anti-CdCl2-type Y2C / GGA-PBEsol / formation energy per atom -0.33 eV/atom
inverse Heusler Fe2CoSi / OFR2 / formation energy per atom -0.37 eV/atom
K2EuSiSe5 (P21/c) / r²SCAN+rVV10 / formation energy per atom -1.28 eV/atom
tetragonal Na3SbS4 (P-421c) / HSE06+D3 / formation energy per atom -0.94 eV/atom
alpha-Bi2O2(SeO3) / revPBE+D3 / formation energy per atom -1.11 eV/atom [measured: formation enthalpy = -902.5 kJ/mol, or -1.169 eV/atom (298.15 K, determinations scatter widely, none recommended, solution calorimetry)]
GaMo4S8 (F-43m, cubic) / rev-vdW-DF2 / formation energy per atom -0.86 eV/atom
sphalerite (ZnS) / optB88-vdW / formation energy per atom -0.89 eV/atom [measured: formation enthalpy = -206 kJ/mol (sphalerite, 298 K)]
CsGeB3O7 (Pna2_1, orthorhombic) / r²SCAN / formation energy per atom -2.39 eV/atom